Relaxed structures from a DFT study of a C dangling bond (backed by three Si) near the interface of SiO2 on the polar faces of 4H-SiC (model 3)

They can include metastable forms and reference structures, such as a clean host or a free molecule. Learned potentials proposed many of the starting structures, and made any amorphous part.

A reaction's end (C91H8O62Si119, charge +1, net moment 1 μB), relaxed in r2SCAN:
280
Lattice="11.0972 0 0 -0.4268 11.089 0 -0.2774 0.1456 26.3739" pbc="T T T"
C 4.122 4.501 0.593
C 3.271 7.491 0.578
C 0.032 0.052 0.737
C 8.027 0.789 0.66
C 5.026 1.529 0.684
C 1.96 2.175 0.729
C 10.127 3.01 0.716
C 7.133 3.766 0.665
C 1.154 5.218 0.73
C 6.309 6.711 0.747
C 5.505 9.648 0.665
C 9.295 5.967 0.779
C 0.33 8.174 0.776
C 8.505 8.983 0.805
C 2.414 10.421 0.821
Si 3.717 2.76 1.223
Si 9.76 1.264 1.265
Si 6.735 2.031 1.296
Si 0.716 3.502 1.329
Si 8.843 4.245 1.31
Si 5.848 4.985 1.292
Si 2.864 5.744 1.255
Si 8.024 7.205 1.331
Si 5.009 7.945 1.289
Si 4.191 10.889 1.273
Si -0.111 6.456 1.355
Si 2.021 8.656 1.365
Si 10.22 9.444 1.396
Si 7.168 10.187 1.358
Si 1.607 0.542 1.617
C 9.727 1.274 3.19
C 6.724 2.021 3.188
C 3.719 2.761 3.152
C 0.746 3.496 3.217
C 8.854 4.236 3.205
C 5.857 4.98 3.184
C 2.882 5.732 3.167
C -0.098 6.459 3.239
C 8.014 7.215 3.218
C 5.007 7.941 3.187
C 2.037 8.669 3.249
C 7.163 10.162 3.231
C 4.167 10.889 3.188
C 10.174 9.425 3.272
C 1.611 0.543 3.402
Si 6.298 0.299 3.84
Si 8.434 2.509 3.829
Si 5.435 3.257 3.811
Si 2.457 4.003 3.821
Si 7.573 5.475 3.829
Si 4.582 6.216 3.823
Si 6.72 8.432 3.841
Si 3.343 1.049 3.877
Si 0.305 1.793 3.902
Si 10.56 4.737 3.853
Si 1.608 6.944 3.863
Si 9.721 7.695 3.872
Si 3.742 9.17 3.853
Si 0.762 9.885 3.941
Si 8.874 10.652 3.866
C 6.3 0.292 5.734
C 8.436 2.51 5.728
C 5.441 3.254 5.711
C 2.461 3.999 5.725
C 10.572 4.738 5.746
C 7.577 5.474 5.726
C 4.586 6.215 5.721
C 6.721 8.425 5.736
C 3.739 9.172 5.749
C 3.328 1.044 5.764
C 0.319 1.786 5.78
C 1.611 6.95 5.756
C 9.719 7.693 5.762
C 0.76 9.899 5.812
C 8.868 10.645 5.758
Si 6.723 2.019 6.346
Si 5.865 4.981 6.346
Si 1.611 0.551 6.404
Si 9.712 1.282 6.382
Si 3.741 2.771 6.366
Si 0.758 3.512 6.383
Si 8.863 4.241 6.354
Si 2.889 5.719 6.372
Si -0.095 6.463 6.386
Si 8.007 7.198 6.366
Si 5.014 7.933 6.368
Si 2.042 8.667 6.408
Si 10.143 9.412 6.412
Si 7.155 10.146 6.368
Si 4.171 10.891 6.38
C 6.72 2.017 8.229
C 3.733 2.771 8.248
C 8.871 4.246 8.235
C 5.862 4.984 8.232
C 8.013 7.201 8.25
C 1.604 0.552 8.296
C 9.715 1.278 8.257
C 0.761 3.512 8.272
C 2.882 5.723 8.263
C -0.091 6.473 8.277
C 5.009 7.931 8.257
C 2.035 8.673 8.296
C 10.144 9.417 8.301
C 7.156 10.138 8.256
C 4.162 10.889 8.261
Si 7.156 3.75 8.837
Si 10.989 0.054 8.935
Si 8.008 0.778 8.866
Si 5.003 1.533 8.874
Si 2.041 2.28 8.923
Si 10.147 3 8.878
Si 4.153 4.486 8.89
Si 1.181 5.237 8.916
Si 9.3 5.977 8.885
Si 6.308 6.709 8.871
Si 3.307 7.435 8.925
Si 0.33 8.193 8.95
Si 8.443 8.912 8.925
Si 5.444 9.654 8.887
Si 2.458 10.399 8.921
C 8 0.768 10.736
C 7.159 3.753 10.699
C 6.315 6.714 10.748
C 10.981 0.063 10.844
C 4.991 1.534 10.756
C 2.042 2.288 10.829
C 10.146 2.991 10.756
C 4.143 4.489 10.782
C 1.174 5.241 10.815
C 9.316 5.982 10.769
C 3.296 7.432 10.834
C 8.453 8.904 10.837
C 5.44 9.648 10.771
C 2.452 10.405 10.813
C 0.334 8.209 10.868
Si 6.717 2.022 11.291
Si 8.875 4.247 11.318
Si 5.87 4.986 11.315
Si 1.603 0.56 11.449
Si 9.662 1.293 11.436
Si 0.735 3.517 11.421
Si 8.019 7.159 11.446
Si 5.019 7.919 11.4
Si 7.15 10.137 11.397
Si 4.167 10.892 11.399
Si 3.757 2.78 11.476
Si 2.869 5.703 11.485
Si -0.09 6.479 11.474
Si 2.046 8.698 11.501
Si 10.145 9.437 11.526
C 6.714 1.999 13.099
C 8.903 4.255 13.138
C 5.855 4.989 13.13
C 1.604 0.592 13.329
C 0.706 3.521 13.298
C 5.026 7.883 13.271
C 7.138 10.111 13.269
C 4.189 10.886 13.28
C 9.611 1.301 13.358
C 2.863 5.679 13.441
C -0.064 6.489 13.392
C 8.026 7.112 13.372
C 2.079 8.725 13.433
C 3.79 2.784 13.453
C 10.153 9.463 13.486
Si 6.32 0.336 13.783
Si 3.358 1.027 13.928
Si 0.237 1.799 13.854
Si 8.279 2.658 13.872
Si 5.645 3.304 13.901
Si 10.509 4.762 13.899
Si 7.533 5.268 13.894
Si 4.63 6.142 13.876
Si 6.736 8.355 13.858
Si 1.65 7.001 14.047
Si 9.713 7.686 14.03
Si 3.852 9.165 13.975
Si 8.774 10.663 14.011
Si 2.385 3.918 14.054
Si 0.805 9.997 14.08
C 7.161 3.733 15.119
O 6.444 0.558 15.397
O 3.423 0.847 15.549
O 0.088 1.87 15.465
O 10.196 4.822 15.525
O 4.853 5.939 15.484
H 9.699 7.654 15.512
O 6.697 8.253 15.482
O 4.222 9.15 15.604
O 8.452 10.677 15.642
O 2.047 3.639 15.683
O 1.781 7.205 15.679
O 1.014 10.247 15.722
H 7.166 3.727 16.204
Si 1.011 2.65 16.536
Si 5.541 8.747 16.508
Si 7.105 11.104 16.466
Si 2.401 0.169 16.607
Si 10.503 4.883 17.113
Si 4.703 6.043 17.084
Si 1.862 6.756 17.235
O 1.705 1.448 17.347
O 6.292 9.953 17.29
O 7.91 1.205 17.47
O 0.002 3.433 17.525
O 0.575 5.884 17.491
O 3.167 5.858 17.491
O 5.194 7.534 17.517
O 5.513 4.863 17.806
O 2.731 10.529 17.818
O 9.312 5.489 18.032
O 1.833 7.851 18.423
Si 7.606 1.668 18.967
O 7.041 3.179 19.014
Si 5.727 4.099 19.213
O 10.509 7.645 19.426
Si 2.588 10.527 19.433
Si 9.626 6.266 19.452
O 4.47 3.168 19.63
O 6.539 0.677 19.695
Si 0.91 8.218 19.718
O 9.003 1.613 19.786
O 1.161 9.828 19.838
O 3.839 9.61 19.924
O 8.18 6.673 20.027
O 3.073 0.933 20.071
O 5.981 5.212 20.356
O 10.427 5.166 20.354
O 5.883 7.867 20.517
Si 3.855 2.175 20.766
Si 6.772 6.549 20.798
Si 4.782 8.931 21.047
O 1.358 7.619 21.169
Si 6.286 0.596 21.307
Si 9.057 1.694 21.392
O 5.038 1.545 21.681
O 2.928 3.043 21.76
O 9.409 3.192 21.843
Si 10.36 4.493 21.82
O 5.585 10.155 21.765
O 10.138 0.666 22.003
O 7.615 1.223 21.993
O 2.796 5.695 22.096
O 3.817 8.126 22.057
Si 2.469 7.272 22.293
O 0.695 4.132 22.449
O 7.106 6.387 22.381
Si 2.297 4.248 22.621
O 9.656 5.574 22.774
O 8.732 9.639 23.249
Si 8.266 6 23.427
Si 9.499 11.056 23.433
O 2.011 7.594 23.858
O -0.128 11.005 24.11
O 2.707 4.187 24.209
O 8.669 7.28 24.314
Si 8.055 8.74 24.413
O 9.04 0.831 24.469
O 7.79 4.91 24.498
O 6.448 8.617 24.522
O 5.287 4.142 24.599
O 7.144 2.431 24.656
O 3.952 9.122 24.683
O 5.961 11.106 24.657
O 4.084 6.412 24.755
Si 3.167 7.734 25.035
Si 3.921 4.827 25.093
Si 7.596 0.993 25.176
Si 6.766 3.882 25.181
Si 5.383 9.678 25.178
Si 0.807 0.388 25.552
O 1.374 1.961 25.703
O 8.54 9.44 25.784
O 1.756 10.575 25.786
H 4.758 1.656 25.959
H 9.882 3.18 25.991
H 0.823 5.357 26.005
H 6.05 6.856 26.025
H 9.048 6.128 26.064
H 0.049 8.33 26.051

A reaction's end (C91H8O62Si119, charge +1, net moment 1 μB), relaxed in r2SCAN:
280
Lattice="11.0972 0 0 -0.4268 11.089 0 -0.2774 0.1456 26.3739" pbc="T T T"
H 2.73 2.488 0.214
C 1.699 2.132 0.494
C 4.137 4.525 0.613
C 3.263 7.485 0.582
C 8.023 0.771 0.661
C 5.06 1.527 0.706
C 7.127 3.769 0.675
C 1.152 5.234 0.718
C 5.489 9.65 0.674
C 11.086 0.003 0.752
C 9.289 5.971 0.785
C 6.307 6.723 0.754
C 0.32 8.175 0.774
C 8.484 8.973 0.804
C 2.404 10.432 0.8
C 10.077 3.001 0.886
Si 9.746 1.234 1.273
Si 6.788 2.026 1.32
Si 0.677 3.532 1.293
Si 8.822 4.261 1.325
Si 5.884 5.013 1.317
Si 2.852 5.759 1.273
Si 8.023 7.208 1.343
Si 4.998 7.947 1.3
Si 2.017 8.667 1.349
Si 4.178 10.879 1.28
Si 4.017 2.863 1.367
Si -0.114 6.463 1.359
Si 10.196 9.417 1.415
Si 7.157 10.173 1.368
Si 1.593 0.519 1.559
C 9.721 1.27 3.204
C 6.734 2.025 3.201
C 3.725 2.77 3.172
C 0.755 3.5 3.199
C 8.847 4.247 3.225
C 5.862 4.99 3.199
C 2.881 5.74 3.173
C -0.1 6.464 3.24
C 8.012 7.222 3.227
C 5.003 7.945 3.193
C 2.033 8.68 3.237
C 7.157 10.163 3.237
C 4.164 10.893 3.187
C 10.165 9.421 3.282
C 1.609 0.566 3.357
Si 8.446 2.513 3.848
Si 5.474 3.27 3.849
Si 2.447 4.024 3.829
Si 4.58 6.226 3.838
Si 6.3 0.297 3.853
Si 3.336 1.034 3.877
Si 0.306 1.798 3.893
Si 10.564 4.742 3.855
Si 7.579 5.49 3.854
Si 1.603 6.958 3.867
Si 9.721 7.695 3.886
Si 6.718 8.435 3.853
Si 3.736 9.171 3.858
Si 0.759 9.897 3.928
Si 8.87 10.647 3.881
C 6.297 0.297 5.739
C 8.437 2.514 5.738
C 5.442 3.259 5.726
C 2.461 4.004 5.723
C 10.574 4.741 5.746
C 7.576 5.48 5.74
C 4.584 6.22 5.728
C 6.718 8.43 5.742
C 3.736 9.177 5.749
C 3.324 1.049 5.756
C 0.32 1.791 5.771
C 1.609 6.958 5.756
C 9.718 7.695 5.77
C 0.759 9.911 5.8
C 8.864 10.648 5.765
Si 1.606 0.557 6.406
Si 9.713 1.285 6.388
Si 6.726 2.02 6.362
Si 3.736 2.775 6.373
Si 0.755 3.515 6.388
Si 8.865 4.246 6.365
Si 5.865 4.993 6.362
Si 2.884 5.728 6.38
Si -0.096 6.467 6.394
Si 8.006 7.205 6.38
Si 5.011 7.941 6.378
Si 2.037 8.676 6.41
Si 10.142 9.418 6.415
Si 7.153 10.149 6.38
Si 4.168 10.896 6.386
C 6.72 2.02 8.235
C 3.731 2.774 8.248
C 8.871 4.25 8.24
C 5.861 4.987 8.239
C 1.603 0.556 8.294
C 9.716 1.282 8.259
C 0.76 3.514 8.272
C 2.88 5.726 8.265
C -0.091 6.476 8.279
C 8.012 7.206 8.257
C 5.007 7.936 8.261
C 2.032 8.678 8.295
C 10.145 9.421 8.302
C 7.154 10.142 8.261
C 4.16 10.894 8.262
Si 7.155 3.755 8.845
Si 10.988 0.059 8.938
Si 8.008 0.783 8.872
Si 5.002 1.538 8.88
Si 2.038 2.284 8.926
Si 10.145 3.005 8.883
Si 4.15 4.491 8.896
Si 1.178 5.24 8.92
Si 9.298 5.981 8.891
Si 6.306 6.715 8.879
Si 3.303 7.441 8.929
Si 8.442 8.918 8.93
Si 5.442 9.659 8.893
Si 2.455 10.404 8.923
Si 0.328 8.197 8.953
C 8 0.771 10.741
C 7.158 3.756 10.704
C 10.981 0.066 10.846
C 4.991 1.536 10.76
C 2.042 2.29 10.83
C 10.146 2.994 10.759
C 4.142 4.49 10.785
C 1.173 5.243 10.816
C 9.314 5.985 10.772
C 6.314 6.716 10.753
C 3.295 7.435 10.835
C 8.452 8.907 10.84
C 5.439 9.652 10.774
C 2.451 10.408 10.814
C 0.333 8.211 10.87
Si 6.719 2.023 11.295
Si 8.877 4.248 11.321
Si 5.871 4.987 11.319
Si 9.664 1.294 11.438
Si 0.736 3.517 11.423
Si 8.02 7.161 11.448
Si 5.019 7.921 11.402
Si 7.151 10.14 11.399
Si 4.167 10.893 11.402
Si 1.603 0.561 11.45
Si 3.757 2.781 11.479
Si 2.868 5.704 11.485
Si -0.09 6.48 11.475
Si 2.046 8.699 11.502
Si 10.146 9.439 11.527
C 6.712 2.002 13.103
C 8.901 4.258 13.141
C 5.853 4.991 13.133
C 1.604 0.593 13.331
C 0.706 3.522 13.301
C 5.024 7.886 13.274
C 7.136 10.114 13.271
C 4.187 10.888 13.283
C 9.61 1.304 13.361
C 2.862 5.681 13.442
C -0.066 6.491 13.392
C 8.024 7.115 13.373
C 2.077 8.727 13.435
C 3.789 2.785 13.457
C 10.152 9.465 13.488
Si 6.319 0.338 13.784
Si 3.358 1.028 13.931
Si 0.237 1.799 13.855
Si 8.28 2.658 13.872
Si 5.645 3.305 13.903
Si 10.509 4.763 13.898
Si 7.533 5.27 13.894
Si 4.629 6.143 13.875
Si 6.736 8.356 13.858
Si 1.647 7.001 14.044
Si 9.712 7.688 14.029
Si 3.851 9.166 13.976
Si 8.774 10.665 14.011
Si 2.385 3.919 14.053
Si 0.804 9.998 14.08
C 7.161 3.733 15.12
O 6.44 0.557 15.4
O 0.091 1.869 15.467
O 10.2 4.825 15.527
O 4.847 5.939 15.486
H 9.699 7.655 15.511
O 6.696 8.253 15.483
O 3.422 0.844 15.554
O 4.218 9.147 15.608
O 8.451 10.68 15.645
O 2.048 3.641 15.686
O 1.773 7.201 15.68
O 1.012 10.246 15.725
H 7.167 3.728 16.206
Si 1.014 2.649 16.535
Si 5.539 8.745 16.508
Si 7.102 11.102 16.465
Si 2.398 0.168 16.609
Si 10.504 4.879 17.113
Si 4.699 6.042 17.084
Si 1.856 6.754 17.233
O 6.29 9.951 17.293
O 1.706 1.449 17.352
O 7.903 1.201 17.475
O 0.004 3.431 17.527
O 0.571 5.883 17.503
O 3.164 5.861 17.497
O 5.196 7.531 17.52
O 5.5 4.856 17.812
O 2.718 10.526 17.828
O 9.311 5.477 18.04
O 1.827 7.851 18.422
Si 7.597 1.663 18.97
O 7.024 3.17 19.027
Si 5.711 4.094 19.218
O 10.508 7.627 19.447
Si 2.579 10.516 19.442
Si 9.625 6.249 19.459
O 4.452 3.166 19.645
O 6.536 0.666 19.703
Si 0.911 8.201 19.724
O 8.994 1.614 19.792
O 3.833 9.601 19.934
O 1.159 9.81 19.862
O 8.179 6.655 20.038
O 3.065 0.92 20.088
O 10.421 5.145 20.364
O 5.968 5.207 20.361
O 5.882 7.862 20.526
Si 3.848 2.164 20.777
Si 6.766 6.539 20.799
Si 4.779 8.924 21.054
O 1.372 7.583 21.167
Si 6.282 0.588 21.312
Si 9.055 1.678 21.396
O 5.035 1.538 21.69
O 2.925 3.022 21.79
Si 10.362 4.479 21.833
O 5.578 10.15 21.775
O 9.434 3.162 21.867
O 10.116 0.617 21.998
O 7.609 1.22 22.002
O 2.822 5.675 22.134
O 3.82 8.115 22.072
Si 2.476 7.253 22.298
O 7.095 6.372 22.386
O 0.7 4.142 22.471
Si 2.299 4.232 22.644
O 9.649 5.563 22.779
O 8.586 9.605 23.21
Si 8.258 5.986 23.426
Si 9.424 10.978 23.402
O 2.006 7.572 23.863
O -0.23 10.778 24.108
O 2.708 4.16 24.245
O 8.642 7.265 24.325
Si 7.99 8.709 24.416
O 9.026 0.795 24.456
O 7.786 4.894 24.498
O 6.387 8.573 24.548
O 5.288 4.125 24.618
O 7.131 2.412 24.676
O 3.912 9.131 24.702
O 5.95 11.087 24.666
O 4.083 6.407 24.77
Si 3.153 7.727 25.042
Si 3.93 4.825 25.094
Si 7.592 0.971 25.176
Si 6.775 3.87 25.19
Si 5.352 9.67 25.19
Si 0.665 0.29 25.515
O 0.924 1.941 25.549
O 8.492 9.428 25.775
O 1.718 10.662 25.761
H 4.784 1.716 25.983
H 0.824 5.396 25.993
H 6.05 6.859 26.034
H 0.019 8.33 26.049
H 9.039 6.132 26.069

A reaction's end (C91H8O62Si119, charge +1, net moment 1 μB), relaxed in HSE06:
280
Lattice="11.0972 0 0 -0.4268 11.089 0 -0.2774 0.1456 26.3739" pbc="T T T"
C 4.117 4.501 0.607
C 3.268 7.5 0.587
C 8.025 0.786 0.678
C 5.032 1.532 0.7
C 1.977 2.143 0.72
C 10.127 3.002 0.736
C 7.133 3.765 0.68
C 1.158 5.203 0.747
C 5.504 9.647 0.684
C 0.019 0.045 0.754
C 9.292 5.964 0.792
C 6.305 6.71 0.763
C 0.326 8.17 0.787
C 8.501 8.974 0.811
C 2.416 10.453 0.801
Si 3.73 2.764 1.248
Si 9.744 1.263 1.296
Si 6.739 2.033 1.318
Si 8.839 4.245 1.332
Si 5.847 4.984 1.311
Si 2.864 5.742 1.278
Si 5.009 7.944 1.31
Si 4.208 10.893 1.296
Si 0.7 3.499 1.368
Si -0.116 6.446 1.378
Si 8.02 7.201 1.353
Si 2.008 8.643 1.387
Si 10.205 9.428 1.421
Si 7.17 10.18 1.376
Si 1.568 0.529 1.655
C 9.723 1.272 3.206
C 6.723 2.021 3.201
C 3.715 2.76 3.162
C 0.746 3.489 3.235
C 8.851 4.234 3.218
C 5.853 4.979 3.195
C 2.88 5.733 3.179
C 8.011 7.213 3.232
C 5.003 7.941 3.2
C 7.161 10.16 3.242
C 4.162 10.889 3.197
C -0.1 6.457 3.251
C 2.034 8.677 3.254
C 10.17 9.423 3.286
C 1.605 0.54 3.423
Si 8.431 2.508 3.847
Si 5.435 3.256 3.826
Si 2.458 4.003 3.838
Si 7.57 5.473 3.845
Si 4.582 6.215 3.839
Si 6.299 0.297 3.855
Si 3.343 1.049 3.892
Si 0.296 1.791 3.927
Si 10.556 4.736 3.871
Si 1.606 6.942 3.877
Si 9.717 7.691 3.889
Si 6.718 8.43 3.856
Si 3.743 9.169 3.868
Si 8.869 10.648 3.884
Si 0.755 9.879 3.962
C 6.297 0.292 5.739
C 8.434 2.509 5.736
C 5.438 3.254 5.717
C 2.459 4 5.731
C 7.575 5.473 5.733
C 4.584 6.215 5.727
C 6.718 8.425 5.741
C 3.325 1.044 5.769
C 0.316 1.786 5.791
C 10.571 4.737 5.753
C 1.609 6.952 5.759
C 9.716 7.693 5.769
C 3.735 9.172 5.753
C 0.757 9.898 5.822
C 8.865 10.644 5.766
Si 1.609 0.551 6.414
Si 9.707 1.281 6.393
Si 6.719 2.02 6.354
Si 3.739 2.773 6.374
Si 0.756 3.514 6.394
Si 8.86 4.241 6.362
Si 5.862 4.982 6.353
Si 2.886 5.721 6.38
Si -0.098 6.464 6.394
Si 8.004 7.198 6.373
Si 5.011 7.934 6.376
Si 2.04 8.668 6.418
Si 10.138 9.412 6.422
Si 7.152 10.145 6.377
Si 4.169 10.892 6.388
C 6.718 2.016 8.229
C 3.731 2.771 8.247
C 8.871 4.246 8.235
C 5.86 4.983 8.232
C 8.012 7.201 8.248
C 1.603 0.552 8.298
C 9.714 1.277 8.258
C 0.76 3.512 8.273
C 2.88 5.723 8.262
C -0.091 6.474 8.276
C 5.007 7.931 8.257
C 2.034 8.673 8.298
C 10.143 9.417 8.303
C 7.155 10.137 8.256
C 4.16 10.889 8.262
Si 7.154 3.751 8.835
Si 10.987 0.056 8.936
Si 8.006 0.779 8.864
Si 5.001 1.535 8.873
Si 2.039 2.281 8.923
Si 10.145 3.001 8.877
Si 4.15 4.487 8.889
Si 1.179 5.238 8.916
Si 9.298 5.978 8.882
Si 6.306 6.71 8.868
Si 3.305 7.436 8.926
Si 8.441 8.913 8.924
Si 5.443 9.655 8.886
Si 2.456 10.4 8.921
Si 0.328 8.194 8.95
C 8.001 0.767 10.729
C 10.147 2.991 10.749
C 7.16 3.754 10.691
C 6.315 6.714 10.739
C 10.98 0.065 10.838
C 4.991 1.534 10.75
C 2.043 2.289 10.824
C 4.142 4.488 10.776
C 1.174 5.242 10.808
C 9.317 5.983 10.76
C 3.296 7.432 10.828
C 8.453 8.903 10.83
C 5.44 9.649 10.765
C 2.453 10.406 10.809
C 0.335 8.21 10.863
Si 6.719 2.02 11.277
Si 8.879 4.246 11.305
Si 5.872 4.985 11.3
Si 1.604 0.56 11.438
Si 9.663 1.293 11.427
Si 0.736 3.517 11.41
Si 8.021 7.157 11.434
Si 5.021 7.917 11.388
Si 7.152 10.137 11.384
Si 4.17 10.891 11.39
Si 3.759 2.779 11.469
Si 2.87 5.702 11.476
Si -0.088 6.479 11.463
Si 2.048 8.697 11.494
Si 10.147 9.438 11.516
C 6.714 1.999 13.082
C 8.907 4.258 13.123
C 5.854 4.991 13.111
C 1.605 0.595 13.317
C 9.608 1.306 13.347
C 0.707 3.524 13.285
C 5.027 7.883 13.257
C 7.139 10.111 13.254
C 4.19 10.887 13.27
C 3.795 2.786 13.442
C 2.863 5.68 13.429
C -0.063 6.493 13.377
C 8.026 7.108 13.354
C 2.082 8.728 13.424
C 10.154 9.465 13.47
Si 6.325 0.336 13.766
Si 0.237 1.802 13.835
Si 8.28 2.659 13.847
Si 6.74 8.353 13.834
Si 3.36 1.028 13.913
Si 5.649 3.305 13.877
Si 10.511 4.766 13.883
Si 7.534 5.266 13.868
Si 4.632 6.141 13.856
Si 2.387 3.918 14.034
Si 1.649 7.002 14.032
Si 9.713 7.688 14.007
Si 3.858 9.164 13.958
Si 8.777 10.665 13.99
Si 0.807 10 14.064
C 7.161 3.734 15.088
O 6.456 0.56 15.378
O 0.087 1.877 15.445
O 3.421 0.847 15.534
O 10.206 4.841 15.512
O 4.854 5.934 15.465
H 9.694 7.659 15.488
O 6.71 8.25 15.456
O 4.235 9.142 15.585
O 8.46 10.677 15.622
O 2.047 3.64 15.662
O 1.769 7.204 15.666
O 1.014 10.253 15.706
H 7.164 3.728 16.172
Si 7.114 11.098 16.441
Si 1.011 2.656 16.509
Si 5.556 8.74 16.479
Si 2.394 0.177 16.588
Si 10.515 4.893 17.097
Si 4.71 6.045 17.06
Si 1.863 6.765 17.221
O 1.701 1.457 17.325
O 6.304 9.946 17.263
O 7.915 1.19 17.456
O 0.006 3.441 17.502
O 0.587 5.884 17.495
O 3.176 5.883 17.478
O 5.219 7.527 17.491
O 5.503 4.856 17.789
O 2.714 10.545 17.812
O 9.33 5.497 18.028
O 1.829 7.858 18.414
Si 7.609 1.66 18.946
O 7.039 3.168 18.992
Si 5.733 4.097 19.191
Si 9.63 6.28 19.441
O 10.518 7.653 19.431
Si 2.584 10.539 19.423
O 4.476 3.176 19.631
O 6.543 0.677 19.682
Si 0.918 8.224 19.712
O 9.002 1.599 19.772
O 1.165 9.832 19.841
O 3.836 9.623 19.918
O 8.182 6.701 20.001
O 3.071 0.942 20.069
O 6.005 5.213 20.326
O 10.407 5.188 20.37
O 5.874 7.864 20.513
Si 3.86 2.181 20.758
Si 6.78 6.554 20.771
Si 4.781 8.939 21.032
O 1.37 7.627 21.165
Si 6.29 0.599 21.288
Si 9.062 1.68 21.373
O 5.042 1.543 21.667
O 5.592 10.159 21.745
O 2.943 3.053 21.762
O 9.443 3.167 21.822
Si 10.363 4.486 21.817
O 10.129 0.647 22.008
O 7.618 1.225 21.978
O 2.807 5.707 22.105
O 3.819 8.144 22.053
Si 2.478 7.284 22.287
O 0.708 4.144 22.435
O 7.122 6.379 22.352
Si 2.306 4.258 22.614
O 9.646 5.522 22.81
O 8.745 9.626 23.272
Si 8.253 5.987 23.42
Si 9.488 11.051 23.438
O 2.03 7.601 23.86
O -0.135 11.02 24.128
O 2.701 4.192 24.209
O 8.662 7.267 24.303
Si 8.061 8.728 24.428
O 9.035 0.813 24.485
O 7.741 4.927 24.503
O 6.455 8.626 24.544
O 5.267 4.105 24.628
O 7.162 2.435 24.677
O 3.959 9.119 24.707
O 5.956 11.111 24.686
O 4.088 6.401 24.778
Si 3.179 7.727 25.04
Si 3.912 4.817 25.105
Si 7.594 0.993 25.196
Si 6.755 3.878 25.198
Si 5.388 9.679 25.2
Si 0.765 0.39 25.576
O 1.4 1.949 25.747
O 8.551 9.407 25.806
O 1.769 10.642 25.822
H 4.765 1.66 25.976
H 9.879 3.178 26.013
H 0.823 5.337 26.024
H 6.047 6.857 26.043
H 9.04 6.129 26.077
H 0.039 8.319 26.065
